HSEsol gives Cs₃Br₂I (P3̄m1, trigonal) a calculated direct band gap of 4.739 eV.